DFT results

At the PBEsol ΔSCF on r²SCAN+rVV10 geometries level, a surface O atom (bonded to 3 Zr, and to Hf of the adsorbate; 0.8 Å below the adsorbate-free surface's top heavy atom) beside the adsorbed product of the step Hf(NMe2)3* → Hf(NMe2)2* + NMe2* (earlier: Hf(NMe2)4 dissociates at its bond to NMe2) on bare monoclinic-phase ZrO₂ (1̄11) substrate (surface coverage 0.75 nm⁻²) (remark: its lab check passed, but had no case like this; the product may have lower forms) shows an O 1s binding energy (referenced to the vacuum level of the adsorbate-free surface, calibrated to one measured line) of 535.71 eV and a XPS chemical shift of O 1s from the substrate component of 0.37 eV.
At the PBEsol ΔSCF on r²SCAN+rVV10 geometries level, a surface O atom (bonded to 2 Hf, and to Si of the adsorbate; 0.1 Å above the adsorbate-free surface's top heavy atom) beside reacted SiH3Cl (split into SiH3 (on O) and Cl (on Hf)) on bare monoclinic HfO2(-111) (coverage 0.76 per nm²) (remark: its lab check passed, but had no case like this; other products may be lower) shows an O 1s binding energy (referenced to the vacuum level of the adsorbate-free surface, calibrated to one measured line) of 536.58 eV and a XPS chemical shift of O 1s from the substrate component of 0.93 eV.
According to PBEsol ΔSCF on r²SCAN+rVV10 geometries, an O atom (bonded to C and Si, and to Ti of the surface; O-C 1.42 Å, O-Si 1.71 Å, O-surface Ti 2.27 Å) of intact adsorbed Si(nPr)(OMe)3 on clean TiN(100) (surface coverage 0.56 nm⁻²) (remark: its lab check passed, but had no case like this; the hole is probably overscreened in this small cell) has an E_B(O 1s) (E_F = 0, calibrated to one experimental line) of 533.48 eV.
At the r²SCAN ΔSCF on r²SCAN+rVV10 geometries level, a surface O atom (bonded to H, and to C of the adsorbate; accepting an H bond from O, donating an H bond to O; 1.3 Å above the adsorbate-free surface's top heavy atom) beside reacted MeCHO (turned into C2H5O2 (with OH from the slab, on Ti)) on hydroxylated anatase TiO₂(001) at a terminal OH coverage of 4.7 nm⁻² (surface coverage 0.78 nm⁻²) (remark: the real surface's full reconstruction is left out; other products may be lower) shows an O 1s binding energy (referenced to the vacuum level of the adsorbate-free surface, calibrated to one measured line) of 538.01 eV, a XPS chemical shift of O 1s from the substrate component of 2.36 eV, an O 1s BE shift from the substrate line (initial-state part only) of 0.36 eV and a relaxation contribution to the O 1s chemical shift with respect to the substrate peak of 2.00 eV.
At the PBEsol ΔSCF on r²SCAN+rVV10 geometries level, a surface O atom (bonded to 4 Zn; 0.1 Å below the adsorbate-free surface's top heavy atom) beside reacted NF3 (split into FN (on O) and 2 × F (on Zn)) on clean (101̄0) surface of wurtzite ZnO (surface coverage 0.75 nm⁻²) (remark: its lab check passed, but had no case like this; other products may be lower) shows an O 1s binding energy (referenced to the vacuum level of the adsorbate-free surface, calibrated to one measured line) of 535.24 eV and a XPS chemical shift of O 1s from the substrate component of -0.38 eV.
According to PBEsol ΔSCF on r²SCAN+rVV10 geometries, an O atom (in C4O4W; bonded to C, and to 3 W of the surface) of the adsorbed product of the step W(CO)5* → W(CO)4* + CO* (earlier: W(CO)6 dissociates at its bond to CO) on pristine tungsten (110) substrate (surface coverage 0.88 nm⁻²) (remark: its lab check passed, but had no case like this; the product may have lower forms) has an E_B(O 1s) (E_F = 0, calibrated to one experimental line) of 531.97 eV.
According to r²SCAN ΔSCF, an O atom (bonded to 2 Hf at 2.05 to 2.30 Å and 2 Zr at 2.10 to 2.46 Å; 2.5 Å from the defect's centre; 4.1 Å into the orthorhombic Hf0.5Zr0.5O2 from the electrode's outer plane that the polarization points away from) at an O vacancy (4.0 Å into the orthorhombic Hf0.5Zr0.5O2 from the electrode's outer plane that the polarization points away from) in a stack of orthorhombic Hf₀.₅Zr₀.₅O₂ sandwiched between two TiN(111) electrodes with 5.6 extra O/nm² (remark: atoms' shifts narrowly missed their lab check; one small model of the interface; the oxide has a head-to-head domain wall; the oxide's binding energies are probably too high) has an O 1s core-electron binding energy (CEBE) from the Fermi level, with one-line calibration to experiment of 531.43 eV.
According to PBEsol ΔSCF on r²SCAN+rVV10 geometries, a surface O atom (bonded to 2 H and 2 La; donating 2 H bonds to O; 0.3 Å above the adsorbate-free surface's top heavy atom) beside reacted HCl (split into Cl (on La) and H (on O)) on hydroxylated hexagonal La₂O₃(0001) (10.0 OH/nm²) (surface coverage 0.83 nm⁻²) (remark: its lab check passed, but had no case like this; one of several forms of this termination; the surface is metastable, as it has a lower form; other products may be lower; a little less sure, as it converged slowly) has an O 1s binding energy (referenced to the vacuum level of the adsorbate-free surface, calibrated to one measured line) of 536.06 eV.
According to PBEsol ΔSCF on r²SCAN+rVV10 geometries, a surface O atom (bonded to 2 Ga, and to Ti of the adsorbate; 0.1 Å above the adsorbate-free surface's top heavy atom) beside the adsorbed product of the step TiCl4 → TiCl3* + Cl* on bare β-Ga2O3(010) (coverage 0.73 per nm²) (remark: its lab check passed, but had no case like this; the surface is metastable, as it has a lower form; the product may have lower forms) has an O 1s binding energy (referenced to the vacuum level of the adsorbate-free surface, calibrated to one measured line) of 537.24 eV and a XPS chemical shift of O 1s from the substrate component of 0.81 eV.
According to HSE06 ΔSCF on r²SCAN+rVV10 geometries, a surface O atom (bonded to Si, and to Zr of the adsorbate; 0.2 Å below the adsorbate-free surface's top heavy atom; one of 3 alike) beside the adsorbed product of the step O-H* + (O)2Zr(NMe2)2* → (O)3Zr(NMe2)* + HNMe2 (earlier: Zr(NMe2)4 binds at O-H and loses NMe2 as HNMe2, then the grafted group loses NMe2 as HNMe2 to another O-H) on amorphous SiO₂ with 4.1 OH groups/nm² (surface coverage 0.69 nm⁻²) (remark: its lab check passed, but had no case like this; one small patch, and a learned potential made the glass; the surface is metastable, as it has a lower form; the product may have lower forms) has an O 1s binding energy (referenced to the vacuum level of the adsorbate-free surface, calibrated to one measured line) of 536.89 eV and a XPS chemical shift of O 1s from the substrate component of -1.28 eV.
At the RPBE ΔSCF on r²SCAN+rVV10 geometries level, an O atom (in C5MoO5; bonded to C; O-C 1.16 Å; one of 3 alike) of reacted Mo(CO)6 (split into C5MoO5 (on Pt) and CO (on Pt)) on pristine platinum (111) substrate (surface coverage 0.94 nm⁻²) (remark: its lab check passed, but had no case like this; other products may be lower) shows an E_B(O 1s) (E_F = 0, calibrated to one experimental line) of 530.99 eV.
At the r²SCAN ΔSCF on r²SCAN+rVV10 geometries level, an O atom (bonded to P of the surface) of adsorbed atomic O on clean InP(110) (surface coverage 0.68 nm⁻²) (remark: its lab check passed, but had no case like this) shows an O 1s binding energy (referenced to the vacuum level of the adsorbate-free surface, calibrated to one measured line) of 534.00 eV.
According to HSE06 ΔSCF on r²SCAN+rVV10 geometries, a surface O atom (bonded to 4 Mg, and to Si of the adsorbate; 0.3 Å above the adsorbate-free surface's top heavy atom) beside intact adsorbed SiH2I2 on clean MgO(100) (surface coverage 0.71 nm⁻²) (remark: its lab check passed, but had no case like this) has an O 1s binding energy (referenced to the vacuum level of the adsorbate-free surface, calibrated to one measured line) of 535.53 eV and a XPS chemical shift of O 1s from the substrate component of 1.83 eV.
According to r²SCAN ΔSCF, an O atom (bonded to 3 Zr at 2.14 to 2.18 Å; 2.4 Å from the defect's centre; 3.9 Å into the amorphous ZrO2 from the electrode's outer plane) at an O vacancy (1.9 Å into the amorphous ZrO2 from the electrode's outer plane) in a stack of amorphous ZrO2 between TiN(001) electrodes with 5.2 more O per nm² (remark: atoms' shifts narrowly missed their lab check; one small model of the interface; a lower structure may be missing; the oxide's binding energies are probably too high) has an O 1s core-electron binding energy (CEBE) from the Fermi level, with one-line calibration to experiment of 530.04 eV.
At the PBEsol ΔSCF on r²SCAN geometries level, an O atom (bonded to 2 Si at 1.59 to 1.66 Å with an angle of 166°; 2.2 Å from the defect's centre; 4.0 Å into the amorphous SiO2 from the electrode's outer plane) at an O vacancy (2.0 Å into the amorphous SiO2 from the electrode's outer plane) in a stack of amorphous HfO2 and amorphous SiO2 between TiN(001) electrodes with 1.7 more O per nm² (remark: atoms' shifts narrowly missed their lab check; one small model of the interface; the stack has a lower, rebuilt form; the oxide's binding energies are probably too high) shows an O 1s core-electron binding energy (CEBE) from the Fermi level, with one-line calibration to experiment of 531.57 eV.
At the HSE06 ΔSCF on r²SCAN+rVV10 geometries level, a surface O atom (bonded to 3 Al, and to Si of the adsorbate; 2.6 Å below the adsorbate-free surface's top heavy atom) beside the adsorbed product of the step O-H* + SiH2(NEt2)2 → O-SiH2(NEt2)* + HNEt2 on chlorinated α-Al2O3(0001), with 5.1 terminal Cl and 5.1 bridging OH per nm² (coverage 0.73 per nm²) (remark: its lab check passed, but had no case like this; the product may have lower forms) shows an O 1s binding energy (referenced to the vacuum level of the adsorbate-free surface, calibrated to one measured line) of 538.83 eV and a XPS chemical shift of O 1s from the substrate component of 0.75 eV.
According to HSE06 ΔSCF on r²SCAN+rVV10 geometries, a surface O atom (bonded to 2 Y, and to Si of the adsorbate; 0.1 Å above the adsorbate-free surface's top heavy atom) beside reacted SiMe3Cl (split into C3H9Si (on O) and Cl (on Y)) on hydroxylated cubic bixbyite Y₂O₃(111) (3.1 bridging OH/nm²) (surface coverage 0.52 nm⁻²) (remark: its lab check passed, but had no case like this; other products may be lower) has an O 1s binding energy (referenced to the vacuum level of the adsorbate-free surface, calibrated to one measured line) of 534.30 eV and a XPS chemical shift of O 1s from the substrate component of 1.49 eV.
At the PBEsol ΔSCF on r²SCAN+rVV10 geometries level, an O atom (bonded to 3 Ir of the surface) of the adsorbed product of the step RuO4 → RuO3* + O* on pristine iridium (111) substrate (surface coverage 0.98 nm⁻²) (remark: its lab check passed, but had no case like this; the product may have lower forms) shows an E_B(O 1s) (E_F = 0, calibrated to one experimental line) of 530.45 eV.
According to r²SCAN ΔSCF, an O atom (bonded to 3 Hf at 2.01 to 2.16 Å; 2.7 Å from the defect's centre; 4.1 Å into the monoclinic HfO2(010) from the electrode's outer plane) at H on O's site (2.0 Å into the monoclinic HfO2(010) from the electrode's outer plane) in a stack of O-enriched TiN(001)/monoclinic HfO₂(010)/TiN(001) heterostructure (O excess of 3.7 nm⁻²) (remark: atoms' shifts narrowly missed their lab check; one small model of the interface; the oxide's binding energies are probably too high) has an O 1s core-electron binding energy (CEBE) from the Fermi level, with one-line calibration to experiment of 530.78 eV.
At the r²SCAN ΔSCF on r²SCAN+rVV10 geometries level, an O atom (bonded to H and O, and to Ga of the surface) of intact adsorbed H2O2 on clean GaN(101̄0) (surface coverage 1.01 nm⁻²) (remark: its lab check passed, but had no case like this; at best metastable, as a reacted form is lower; less sure, as electrons probably drifted into a level that the hole pulls down) shows an O 1s binding energy (referenced to the vacuum level of the adsorbate-free surface, calibrated to one measured line) of 539.56 eV.
At the HSE06 ΔSCF on r²SCAN+rVV10 geometries level, a surface O atom (bonded to H and Al, and to Mo of the adsorbate; donating an H bond to O; level with the adsorbate-free surface's top heavy atom; one of 2 alike) beside intact adsorbed MoO2Cl2 on (OH + H)/AlN(101̄0) (one Al-OH bond per top Al, one N-H bond per top N) (surface coverage 1.08 nm⁻²) (remark: its lab check passed, but had no case like this; the surface is metastable, as it has a lower form) shows an O 1s binding energy (referenced to the vacuum level of the adsorbate-free surface, calibrated to one measured line) of 536.83 eV.
At the HSE06 ΔSCF on r²SCAN+rVV10 geometries level, a surface O atom (bonded to H and 2 Sn; level with the adsorbate-free surface's top heavy atom) beside reacted hexafluoroacetylacetone (enol) (split into C5HF6O2 (on Sn) and H (on O)) on pristine rutile SnO₂(110) (surface coverage 0.78 nm⁻²) (remark: its lab check passed, but had no case like this; other products may be lower) shows an O 1s binding energy (referenced to the vacuum level of the adsorbate-free surface, calibrated to one measured line) of 538.68 eV and a XPS chemical shift of O 1s from the substrate component of 1.68 eV.
At the r²SCAN ΔSCF on r²SCAN+rVV10 geometries level, a surface O atom (bonded to 2 Si; 0.9 Å below the adsorbate-free surface's top heavy atom) beside reacted GeCl4 (split into Cl3Ge (on Si) and Cl (on Si)) on dimerized Si(100) (2×1) fully covered by OH/H pairs, one per dimer, with the OH groups in line along one side of the row (surface coverage 0.85 nm⁻²) (remark: its lab check passed, but had no case like this; the surface is metastable, as it has a lower form; includes a rearrangement of the slab; other products may be lower) shows an O 1s binding energy (referenced to the vacuum level of the adsorbate-free surface, calibrated to one measured line) of 535.68 eV.